F2 Nb1 O2 Rb1 (Ama2, No. 40) by DFT (r2SCAN) → calculated density 4.00 g/cm3, cohesive energy Ec 5.54 eV atom⁻¹
Au2 Ba1 (P6/mmm, No. 191) by optB86b-vdW → calculated density 10.62 g/cm3, E_hull (compound itself excluded from the hull) -62 meV atom⁻¹, electronic density of states at the Fermi level N(EF) 0.30 per eV per atom
Hf2 N2 O19 Sc4 Si6 (C2/m, No. 12) by DFT (r2SCAN) → calculated density 4.48 g/cm3, E_hull (compound itself excluded from the hull) 52 meV atom⁻¹, cohesive energy Ec 6.86 eV atom⁻¹
ferric arsenate (Cmmm, No. 65) by r²SCAN+U → calculated density 5.47 g/cm3, E_hull (compound itself excluded from the hull) 46 meV atom⁻¹; vs lab value: FeAsO4 (monoclinic, P21/c): density = 4.32 g/cm³ (single crystal, specific gravity)
Ir1 La2 O6 (P21/c, No. 14) by DFT (r2SCAN) → calculated density 7.12 g/cm3, E_hull (compound itself excluded from the hull) -31 meV atom⁻¹, cohesive energy Ec 6.03 eV atom⁻¹
calcium orthostannate (Pbam, No. 55) by r²SCAN+rVV10 → calculated density 4.84 g/cm3, E_hull (compound itself excluded from the hull) -25 meV atom⁻¹, cohesive energy Ec 5.54 eV atom⁻¹
In1 La2 O2 (I4/mmm, No. 139) by DFT (r2SCAN) → calculated density 5.93 g/cm3, E_hull (compound itself excluded from the hull) 20 meV atom⁻¹, cohesive energy Ec 5.85 eV atom⁻¹
Cu2 Li3 O4 (C2/m, No. 12) by DFT (r2SCAN) → calculated density 4.05 g/cm3, E_hull (compound itself excluded from the hull) 6 meV atom⁻¹, cohesive energy Ec 4.08 eV atom⁻¹
rock-salt TaC (Fm-3m) by r²SCAN+rVV10 → calculated density 14.50 g/cm3, E_hull (compound itself excluded from the hull) -39 meV atom⁻¹, cohesive energy Ec 8.75 eV atom⁻¹, electronic density of states at the Fermi level N(EF) 0.30 per eV per atom; vs lab value: density = 14.5 g/cm³ (cubic, 293 K), cohesive energy = 1635 kJ/mol (B1)
TaO (Pm-3m) by DFT (r2SCAN) → calculated density 13.17 g/cm3, cohesive energy Ec 7.56 eV atom⁻¹, electronic density of states at the Fermi level N(EF) 0.266 per eV per atom
Ca2 H3 In1 O4 (R3m, No. 160) by DFT (r2SCAN) → calculated density 3.28 g/cm3, E_hull (compound itself excluded from the hull) 64 meV atom⁻¹, cohesive energy Ec 4.42 eV atom⁻¹
Hg1 Se7 (P3121, No. 152) by r²SCAN+rVV10 → calculated density 5.88 g/cm3, cohesive energy Ec 2.50 eV atom⁻¹
GeSiB5 (C2) by DFT (r2SCAN) → calculated density 3.41 g/cm3, E_hull (compound itself excluded from the hull) 39 meV atom⁻¹, cohesive energy Ec 5.64 eV atom⁻¹
Ba3 Te5 Ti1 (Imm2, No. 44) by r²SCAN+rVV10 → calculated density 6.05 g/cm3, E_hull (compound itself excluded from the hull) 43 meV atom⁻¹, cohesive energy Ec 4.32 eV atom⁻¹
Be3 Ru1 (P21/c, No. 14) by DFT (r2SCAN) → calculated density 5.92 g/cm3, E_hull (compound itself excluded from the hull) 24 meV atom⁻¹, cohesive energy Ec 4.80 eV atom⁻¹
trifluorosulfonium tetrafluoroborate (P31c, No. 159) by r²SCAN+rVV10 → calculated density 2.12 g/cm3, E_hull (compound itself excluded from the hull) 21 meV atom⁻¹, cohesive energy Ec 4.06 eV atom⁻¹
HgGaAlSiAs4 (I-4) by DFT (r2SCAN) → calculated density 5.54 g/cm3, E_hull (compound itself excluded from the hull) 53 meV atom⁻¹, cohesive energy Ec 3.14 eV atom⁻¹
Co1 Cs1 Mn2 O6 (C2/m, No. 12) by r²SCAN+U → calculated density 4.43 g/cm3, E_hull (compound itself excluded from the hull) -68 meV atom⁻¹
B1 O4 W1 (I41/a, No. 88) by r²SCAN+U → calculated density 9.02 g/cm3, E_hull (compound itself excluded from the hull) 209 meV atom⁻¹
Hf1 Li1 S2 (Fd-3m, No. 227) by DFT (r2SCAN) → calculated density 6.04 g/cm3, E_hull (compound itself excluded from the hull) 46 meV atom⁻¹, cohesive energy Ec 5.14 eV atom⁻¹, electronic density of states at the Fermi level N(EF) 0.33 per eV per atom
B2 Ca1 O6 Si1 (R-3, No. 148) by DFT (r2SCAN) → calculated density 3.27 g/cm3, E_hull (compound itself excluded from the hull) 68 meV atom⁻¹, cohesive energy Ec 6.52 eV atom⁻¹
Zn3V2O8 (R-3m) by DFT (r2SCAN) → calculated density 4.93 g/cm3, E_hull (compound itself excluded from the hull) 22 meV atom⁻¹, cohesive energy Ec 4.94 eV atom⁻¹; vs lab value: Zn3V2O8 (Cmce): density = 5000 kg/m³
Al4 Pd3 Pt1 (I4/mmm, No. 139) by DFT (r2SCAN) → calculated density 9.06 g/cm3, E_hull (compound itself excluded from the hull) 53 meV atom⁻¹, cohesive energy Ec 4.97 eV atom⁻¹, electronic density of states at the Fermi level N(EF) 0.30 per eV per atom
Al1 Fe4 Ga1 Ta2 (R-3m, No. 166) by DFT (r2SCAN) → calculated density 11.26 g/cm3, E_hull (compound itself excluded from the hull) 30 meV atom⁻¹, cohesive energy Ec 5.33 eV atom⁻¹
Au1 Bi1 Pb2 S4 (Cm, No. 8) by rev-vdW-DF2 → calculated density 7.54 g/cm3, E_hull (compound itself excluded from the hull) 49 meV atom⁻¹
HgSe4 (P3121) by r²SCAN+rVV10 → calculated density 6.49 g/cm3, E_hull (compound itself excluded from the hull) 25 meV atom⁻¹, cohesive energy Ec 2.39 eV atom⁻¹
C1 Mg2 N7 Y1 Zr5 (I4mm, No. 107) by DFT (r2SCAN) → calculated density 6.01 g/cm3, E_hull (compound itself excluded from the hull) 33 meV atom⁻¹, cohesive energy Ec 6.48 eV atom⁻¹, electronic density of states at the Fermi level N(EF) 0.13 per eV per atom
Cu1 Li1 O1 (I4/mmm, No. 139) by DFT (r2SCAN) → calculated density 4.26 g/cm3, cohesive energy Ec 4.07 eV atom⁻¹
Ta3Mo4Re2Fe (P4/mmm) by DFT (r2SCAN) → calculated density 14.29 g/cm3, E_hull (compound itself excluded from the hull) 119 meV atom⁻¹, cohesive energy Ec 6.76 eV atom⁻¹, electronic density of states at the Fermi level N(EF) 0.48 per eV per atom
Ge1 Si1 Y1 (Cmcm, No. 63) by rev-vdW-DF2 → calculated density 5.09 g/cm3, E_hull (compound itself excluded from the hull) 42 meV atom⁻¹, electronic density of states at the Fermi level N(EF) 0.43 per eV per atom
Nb3 S8 Ti1 (P2/m, No. 10) by vdW-DF-cx → calculated density 4.35 g/cm3, E_hull (compound itself excluded from the hull) 36 meV atom⁻¹, electronic density of states at the Fermi level N(EF) 0.37 per eV per atom
wurtzite magnesium selenide by DFT (r2SCAN) → calculated density 3.27 g/cm3, E_hull (compound itself excluded from the hull) -730 meV atom⁻¹, cohesive energy Ec 3.60 eV atom⁻¹; vs lab value: MgSe (phase not stated): density = 4.21 g/cm³, cohesive energy = 662 kJ/mol (heats of formation)